Computed values

With optB88-vdW//r2SCAN+rVV10, we obtain for the reaction Ru(tmm)(CO)3 → Ru(tmm)(CO)2* + CO* (Ru(tmm)(CO)3 = tricarbonyl(trimethylenemethane)ruthenium) at a full inhibitor layer of bis(dimethylamino)dimethylsilane (bound by SiMe2(NMe2)2 → SiC6H17N2* + ½ H2; 0.7 per nm²) on pristine Co(0001) (1.47 nm² cell) (remark: not checked against measurements) a reaction energy (from the separated reactants to the adsorbed products) of -2.42 eV.
Calculations on the reaction Ru(EtCp)(dmpd) → C14H19Ru* + H* (by C-H scission, on the surface's metal atoms; Ru(EtCp)(dmpd) = (2,4-dimethylpentadienyl)(ethylcyclopentadienyl)ruthenium) on clean (100) surface of TiN (1.16 nm² cell) with optB88-vdW//r2SCAN+rVV10 (remark: not checked against measurements) yield a reaction energy (from the separated reactants to the adsorbed products) of -0.58 eV.
Calculations on NH3(ads) → NH2(ads) + H(ads) on Mo(110) at a NH precoverage of 7.1 nm⁻² (1.12 nm² cell) with r2SCAN+rVV10//rev-vdW-DF2 (remark: not checked against measurements; the layer rearranges into a lower form than its reference; the layer has a lower arrangement that the search missed; the search may have missed a lower arrangement of the layer) yield a reaction energy (each species adsorbed separately) of -0.94 eV.
Calculations on the reaction Ru(tmm)(CO)3 → RuC7H6O3* (in which the surface's Si-N bond parts; Ru(tmm)(CO)3 = tricarbonyl(trimethylenemethane)ruthenium) on F/NH-terminated amorphous Si3N4 (4.3 F nm⁻², 4.3 NH nm⁻²) (1.16 nm² cell) with rev-vdW-DF2//r2SCAN+rVV10 (remark: not checked against measurements; its edge-sharing tetrahedra may be unusually reactive; one patch of a glass that a learned potential made; the slab has a lower form) yield a reaction energy (from the separated reactants to the adsorbed products) of -0.05 eV.
With r2SCAN+rVV10//rev-vdW-DF2, we obtain for Co(CH2CHCH2)(CO)* → Co(CO)* + CH2CHCH2* on Co/Si-terminated CoSi(100) (remark: this method puts whole depositions too far uphill; the energy of spin polarization is rev-vdW-DF2's; the slab's lower magnetic state isn't used) a reaction energy (each species adsorbed separately) of 0.42 eV.
With HSE06-D3(BJ)//r2SCAN+rVV10, we obtain for the reaction O-H* + SiH3(NiPr2) → O-SiH3* + HNiPr2 (first ligand exchange) on hydroxylated wz-ZnO(0001) with 5.6 bridging OH per nm² (1.08 nm² cell) (remark: not checked against measurements; the polar slab has an unscreened field) a reaction energy (from the separated reactants to the separated products) of -0.13 eV, a reaction energy (from the separated reactants to the separated products, at the best site found) of -1.03 eV, a reaction energy (from the separated reactants to the adsorbed products, before desorption) of -1.30 eV and a desorption energy of the gaseous product of 1.16 eV.
Calculations on the reaction O-H* + SiMe3(OMe) → O-SiMe3* + MeOH (SiMe3(OMe) = methoxytrimethylsilane) on methylated amorphous SiO2 as a model for SiOCH, with 2.8 Si–CH3 nm⁻² and 1.4 OH nm⁻² (1.45 nm² cell) with rev-vdW-DF2//r2SCAN+rVV10 (remark: not checked against measurements; one patch of a glass that a learned potential made; the slab may have a lower form) yield a reaction energy (from the separated reactants to the adsorbed products) of -0.81 eV, a reaction energy (from the separated reactants to the separated products) of -0.41 eV and a desorption energy of the gaseous product of 0.40 eV.
With optB88-vdW//rev-vdW-DF2, we obtain for the reaction RuOF4* → RuF4* + O* on Ru(0001) (remark: this method puts whole depositions too far uphill) a reaction energy (each species adsorbed separately) of -0.83 eV.
Calculations on the reaction O-H* + MoO2Cl2 → O-MoO2Cl* + HCl on wz-CoO(0001) with 5.7 bridging OH nm⁻², as a model of the native oxide on cobalt (1.40 nm² cell) with HSE06-D3(BJ)//r2SCAN+rVV10 (remark: not checked against measurements) yield a reaction energy (from the separated reactants to the separated products, with the surface annealed) of -1.61 eV.
Calculations on the reaction Si2H6 → SiH2(SiH3)* + H* on amorphous Al2O3 with 7.2 OH per 100 Å² of surface (1.11 nm² cell) with HSE06-D3(BJ)//r2SCAN+rVV10 (remark: not checked against measurements; a product has no bond to the surface, and might desorb; one patch of a glass that a learned potential made; the slab has a lower form) yield a reaction energy (from the separated reactants to the adsorbed products) of -0.30 eV.
With optB88-vdW//rev-vdW-DF2, we obtain for surface decomposition of AlCl₃F* to AlCl₃* + F* on the Al termination of Al₃Ta(110) (remark: this method puts whole depositions too far uphill) a reaction energy (each species adsorbed separately) of 0.14 eV.
With r2SCAN+rVV10, we obtain for the reaction Ge-O + HF → Ge-F + H-O of one molecule with one Ge-O bond in amorphous GeO2 (at one 1.76 Å bond picked as typical, with the attacked Ge bonded to O at 1.75, O at 1.76, O at 1.77 and O at 1.77 Å, and the leaving O to 2 Ge at an angle of 126° to the bond) (remark: this method missed its lab check on reaction energies; a learned potential made the glass; the attacked bond doesn't fully break) a reaction energy (from the free gas and the empty glass, negative if favourable) of -0.24 eV.
Calculations on the reaction ScCp2Cl* + H* → ScCp2* + HCl* on Al/Sc-terminated Al3Sc(111) with RPBE//rev-vdW-DF2 (remark: this method puts whole depositions too far uphill) yield a reaction energy (each species adsorbed separately) of 2.06 eV.
With r2SCAN+rVV10//rev-vdW-DF2, we obtain for Al(CH3)2(a) → Al(CH3)(a) + CH3(a) on the rhodium (211) surface (remark: this method puts whole depositions too far uphill; the slab's lower magnetic state isn't used) a reaction energy (each species adsorbed separately) of -0.63 eV.
Calculations on cyclo[CH(SiH3)CHCHCHCH]* dissociation to (Cp)* and SiH3* over Si-terminated C49 TiSi2(021) (indexed with a < c < b) with optB88-vdW//rev-vdW-DF2 (remark: not checked against measurements) yield a reaction energy (each species adsorbed separately) of -0.13 eV.
With optB88-vdW//r2SCAN+rVV10, we obtain for the reaction [C5H7O2]* + MoO2Cl2 → Cl* + [C5H7O2]MoO2Cl* at a full inhibitor layer of acetylacetone (enol) (bound by Hacac → C5H7O2* + ½ H2; 2.7 per nm²) on pristine Cu(111) (1.48 nm² cell) (remark: not checked against measurements) a reaction energy (from the separated reactants to the adsorbed products) of -0.99 eV.
With rev-vdW-DF2 on r2SCAN+rVV10 geometries, we obtain for the reaction Si-N + HF → Si-F + H-N of one molecule with one Si-N bond in SiBCN glass (H atomic fraction 8%, model stoichiometry Si28B24N54C8H10) (at one 1.78 Å bond picked as typical, with the attacked Si bonded to 4 N, and the leaving N to 3 Si at angles of 111° and 122° to the bond) (remark: the same calculation in r2SCAN+rVV10 missed its lab check on reaction energies; the glass is a bond-switching model; this glass's gap and easiest reactions may be those of defects) a reaction energy (from the free gas and the empty glass, negative if favourable) of -0.52 eV.
With r2SCAN+rVV10//rev-vdW-DF2, we obtain for the reaction NH* + O* → OH* + N* on Ni/Si-terminated NiSi(010) (axes b < a < c) (remark: not checked against measurements) a reaction energy (each species adsorbed separately) of 0.65 eV.
With optB88-vdW//r2SCAN+rVV10, we obtain for the reaction Mo(MeCp)(CO)2(NO) → Mo(MeCp)(CO)(NO)* + CO* (Mo(MeCp)(CO)2(NO) = dicarbonyl(methylcyclopentadienyl)(nitrosyl)molybdenum) at a full inhibitor layer of (dimethylamino)trimethylsilane (bound by SiMe3(NMe2) → SiC5H14N* + ½ H2; 2.0 per nm²) on pristine W(110) (1.48 nm² cell) (remark: not checked against measurements; other bonds change too; the inhibitors move aside, over an unknown barrier) a reaction energy (from the separated reactants to the adsorbed products) of -7.09 eV.
With r2SCAN+rVV10//rev-vdW-DF2, we obtain for the elementary step Mo(NH)(OH)* → MoO(NH)* + H* on β-Mo2N(001) (Mo/N termination) (remark: this method puts whole depositions too far uphill) a reaction energy (each species adsorbed separately) of -0.60 eV.
Calculations on the surface reaction cyclo[C(CH2CH3)(SiI3)CHCHCHCH](ads) → EtCp(ads) + SiI3(ads) on Si-terminated IrSi(011) (b < a < c setting) with optB88-vdW//rev-vdW-DF2 (remark: not checked against measurements) yield a reaction energy (each species adsorbed separately) of -1.29 eV.
Calculations on CH2(a) → CH(a) + H(a) on the Ir(111) facet with optB88-vdW//rev-vdW-DF2 (remark: not checked against measurements) yield a reaction energy (each species adsorbed separately) of -0.67 eV.
Calculations on Al(CH3)3* + RuF5* -> Al(CH3)3F* + RuF4* on Al-terminated RuAl (100) with optB88-vdW//rev-vdW-DF2 (remark: this method puts whole depositions too far uphill) yield a reaction energy (each species adsorbed separately) of -2.04 eV.
Calculations on the decomposition of adsorbed SiH to H and Si adatoms over nickel-terminated delta-Ni2Si(100) (lattice constants ordered b < a < c) with rev-vdW-DF2 (remark: not checked against measurements; the surface itself rearranges) yield a reaction energy (each species adsorbed separately) of -0.02 eV.
Calculations on CHOH_ad → COH_ad + H_ad on PtSi (011) (Si-terminated, axes b < a < c) with optB88-vdW//rev-vdW-DF2 (remark: not checked against measurements; the surface itself rearranges) yield a reaction energy (each species adsorbed separately) of 0.36 eV.
With RPBE//rev-vdW-DF2, we obtain for CH3C(CH3)N_ads → CH3C(CH2)N_ads + H_ads on silicon-terminated CoSi2(111) (remark: not checked against measurements) a reaction energy (each species adsorbed separately) of 0.20 eV.
Calculations on the dissociation of adsorbed CH3NC(CH3)NCH2 into adsorbed CH3NC(CH3)NCH and H on the Al/Ni-terminated NiAl(110) surface with rev-vdW-DF2 (remark: not checked against measurements) yield a reaction energy (each species adsorbed separately) of 0.26 eV.
With RPBE//r2SCAN+rVV10, we obtain for the reaction H* + H* → H2(g) (recombinative desorption; both atoms leave one Si atom) with both atoms from the first of two neighbouring top atoms that aren't dimerised (SiH-H and SiH-H) on H/Si(001)-(2×1) with ε∥ = +1.5% (2.44 nm² cell) (remark: not checked against measurements) a reaction energy (to the separated products) of 1.39 eV and a reaction energy (to the adsorbed products, before desorption) of 1.77 eV.
Calculations on SiH2_ads → SiH_ads + H_ads on silicon-terminated Mo3Si(110) with rev-vdW-DF2 (remark: not checked against measurements) yield a reaction energy (each species adsorbed separately) of 0.23 eV.
With RPBE//rev-vdW-DF2, we obtain for adsorbed Nb(CH3O)5 + adsorbed H → adsorbed Nb(CH3O)4 + adsorbed CH3OH on Si-terminated NbSi2(10-12) (remark: this method puts whole depositions too far uphill) a reaction energy (each species adsorbed separately) of 0.32 eV.
Calculations on the reaction Si-O + H2 → Si-H + H-O of one molecule with one Si-O bond in SiOCN glass (H atomic fraction 11%, model stoichiometry Si40O40N18C10H14) (mean over 3 typical bonds) with rev-vdW-DF2 on r2SCAN+rVV10 geometries (remark: the same calculation in r2SCAN+rVV10 missed its lab check on reaction energies; the glass is a bond-switching model; at some sites the attacked bond doesn't fully break) yield a reaction energy (from the free gas and the empty glass, negative if favourable) of 1.97 eV.
With optB88-vdW//r2SCAN+rVV10, we obtain for the reaction O-[C3H9Si]* + MoO2Cl2 → O-MoOCl2(O[C3H9Si])* at a full inhibitor layer of (dimethylamino)trimethylsilane (bound by SiMe3(NMe2) + H* → SiC3H9* + C2H7N; 2.5 per nm²), less one molecule per cell, on amorphous Si2N2O surface terminated with 1.7 NH2, 3.4 OH and 3.4 NH groups per nm² (1.18 nm² cell) (remark: not checked against measurements; its edge-sharing tetrahedra may be unusually reactive; one patch of a glass that a learned potential made; the slab has a lower form) a reaction energy (from the separated reactants to the adsorbed products) of -0.36 eV.